Computed values

gaseous AlCl(OH)2, name: chlorodihydroxoaluminium by G0W0@ωB97X-D3(BJ)//ωB97X-D3(BJ) (remark: not checked against measurements) => BE of occupied level 2 (levels counted from the highest, degeneracies grouped) 12.4 eV, BE of occupied level 3 (levels counted from the highest, degeneracies grouped) 13.1 eV, BE of occupied level 4 (levels counted from the highest, degeneracies grouped) 13.2 eV, BE of occupied level 5 (levels counted from the highest, degeneracies grouped) 14.4 eV, BE of occupied level 6 (levels counted from the highest, degeneracies grouped) 17.5 eV, BE of occupied level 7 (levels counted from the highest, degeneracies grouped) 18.2 eV
Ti replacing Si at the coincidence heterointerface of the tetragonal polymorph of MoSi₂, (110) face, and the Ta-terminated (0001) face of WC-prototype TaN, solute coverage 1 atom per 0.71 nm², 4:9 coincidence cell, 0.1° rotation, TaN strained 2.8% and 2.5% by r2SCAN (remark: this method missed its lab check; an idealized interface, with no sites tried inside the TaN; the host has moments that may be an artifact; the conductor would break within itself first) => effect of solute on work of separation, per solute atom, Rice-Wang (positive = cohesion-enhancing, negative = embrittling), TaN-side fracture surface carrying the solute 0.88 eV, W_sep(segregated) − W_sep(clean) per unit area, solute on the TaN fracture surface 0.20 J/m²
gaseous TaH4, name: tantalum tetrahydride by binary-encounter-Bethe (BEB) theory on G0W0 levels//ωB97X-D3(BJ) (remark: not checked against measurements) => Maxwellian-averaged ionization rate coefficient at an electron temperature of 2 eV 4.2e-16 m³/s, Maxwellian-averaged ionization rate coefficient at an electron temperature of 3 eV 2.8e-15 m³/s, Maxwellian-averaged ionization rate coefficient at an electron temperature of 5 eV 1.5e-14 m³/s, Maxwellian-averaged ionization rate coefficient at an electron temperature of 10 eV 6.8e-14 m³/s
amorphous In-Ga mixed oxide with a molar In-to-Ga ratio of 1:2, In atom (bonded to 6 O; 3.82 Å from the defect) at an O vacancy holding two H (charge 0; as two H on metals; the missing O was bonded to 2 In and 1 Ga; nearest metals Ga at 1.9 Å, Ga at 2.7 Å, In at 2.9 Å, Ga at 3.2 Å and In at 3.3 Å) by r2SCAN (remark: not checked against measurements; a learned potential made the glass; with the core hole its sign may differ) => In 1s XPS binding energy shift (initial-state approximation) referenced to the mean of all In sites in the defect-free film -0.41 eV, initial-state In 1s core-level binding energy shift relative to the same atom in the defect-free structure -0.05 eV
initially bare Au(100), after adsorbing 0.7 S per nm², 1.34 nm² cell by r2SCAN+rVV10 => number of severed backbonds in the slab cell 0
diffusion of the pair of substitutional P and a vacancy on Cu sites in bulk θ-CuAl2 by r2SCAN (remark: not checked against measurements; a path might leave an antisite behind) => activation energy for migration 1.17 eV
LaF₃(0001) slab, ligand transfer F* + HBr → Br* + HF, which hands Br to a top La atom (originally bonded to 9 F), surface unit cell of 1.33 nm² by r2SCAN+rVV10 (remark: not checked against measurements) => lowest bound-state energy found, referenced to the separated reactants -1.11 eV, reaction energy from the most strongly bound state found to the separated products 0.88 eV
reaction Ru(PhEt)* → Ru(cyclo[C(CH2CH2)CHCHCHCHCH])* + H* on Ru(10-15), PhEt: ethylbenzene by harmonic transition-state theory on rev-vdW-DF2 (remark: this method missed its lab check on barriers; an adsorbate's ring lies on the surface, and has nearly left its metal) => log10 of the forward rate constant in s⁻¹ at 200 °C 9.3, log10 of the forward rate constant in s⁻¹ at 300 °C 9.9, log10 of the forward rate constant in s⁻¹ at 400 °C 10.3